Computed values

- cubic YCu3Ru4O12 (yttrium copper ruthenium oxide) in Im-3, no. 204: Meep, on r2SCAN ER of the wire-grid polarizer (WGP) at 193 nm 28.9 dB, wire-grid polarizer transmittance at 193 nm 31 %
- trigonal PbSb4S7 in P-3m1, no. 164: Meep, on r2SCAN with the gap of HSE06 ER of the wire-grid polarizer (WGP) at 193 nm 12.4 dB, wire-grid polarizer transmittance at 193 nm 26 %
- chalcopyrite CdSiAs2 in I-42d: Meep, on r2SCAN with the gap of HSE06 ER of the wire-grid polarizer (WGP) at 193 nm 20.5 dB, wire-grid polarizer transmittance at 193 nm 33 %
- tetragonal K2MnV2O7 (potassium manganese vanadium oxide) in P-421m, no. 113: Meep, on r2SCAN+U with the gap of HSE06 ER of the wire-grid polarizer (WGP) at 193 nm 21.4 dB, wire-grid polarizer transmittance at 193 nm 31 %
- triclinic RaV13O18 (radium vanadium oxide) in P1, no. 1: Meep, on r2SCAN+U with the gap of HSE06 ER of the wire-grid polarizer (WGP) at 193 nm 11.2 dB, wire-grid polarizer transmittance at 193 nm 52 %
- monoclinic CoRuSe4 (cobalt ruthenium selenide) in P21/c, no. 14: Meep, on r2SCAN ER of the wire-grid polarizer (WGP) at 193 nm 18.6 dB, wire-grid polarizer transmittance at 193 nm 27 %
- tetragonal NaGdBi intermetallic in I4/mmm, no. 139: Meep, on r2SCAN ER of the wire-grid polarizer (WGP) at 193 nm 9.5 dB, wire-grid polarizer transmittance at 193 nm 24 %
- rhombohedral LiSb2Te4 in R-3m, no. 166: Meep, on r2SCAN+rVV10 ER of the wire-grid polarizer (WGP) at 193 nm 5.1 dB, wire-grid polarizer transmittance at 193 nm 18 %
- monoclinic Fe8Co2Ge (iron cobalt germanide) in C2/m, no. 12: Meep, on r2SCAN ER of the wire-grid polarizer (WGP) at 193 nm 16.6 dB, wire-grid polarizer transmittance at 193 nm 26 %
- Sr2PrSbO6 in Fm-3m: Meep, on r2SCAN with the gap of HSE06 ER of the wire-grid polarizer (WGP) at 193 nm 4.8 dB, wire-grid polarizer transmittance at 193 nm 67 %
- rhombohedral Bi3InSe6 (bismuth indium selenide) in R3m, no. 160: Meep, on r2SCAN with the gap of HSE06 ER of the wire-grid polarizer (WGP) at 193 nm 9.0 dB, wire-grid polarizer transmittance at 193 nm 23 %
- trigonal Y9In3N2 (yttrium indium nitride) in P-3m1, no. 164: Meep, on r2SCAN ER of the wire-grid polarizer (WGP) at 193 nm 11.8 dB, wire-grid polarizer transmittance at 193 nm 26 %
- pyrite-type OsSe2: Meep, on r2SCAN ER of the wire-grid polarizer (WGP) at 193 nm 25.9 dB, wire-grid polarizer transmittance at 193 nm 29 %
- monoclinic Hf2Sb3Te in Cm, no. 8: Meep, on r2SCAN+rVV10 ER of the wire-grid polarizer (WGP) at 193 nm 20.2 dB, wire-grid polarizer transmittance at 193 nm 35 %
- SbTe2Se6 in P-1, gap: HSE06, wavelength: 193, period: 100, width: 30, height: 150: an index that was given by hand (remark: with an index that was given by hand) ER of the wire-grid polarizer (WGP) at 193 nm 12.7 dB, wire-grid polarizer transmittance at 193 nm 28 %, refractive index n of the film at 193 nm 1.05, film k at 193 nm 2.12
- cubic CuInAl4S8 (copper indium aluminum sulfide) in F-43m, no. 216: Meep, on r2SCAN with the gap of HSE06 ER of the wire-grid polarizer (WGP) at 193 nm 34.5 dB, wire-grid polarizer transmittance at 193 nm 15 %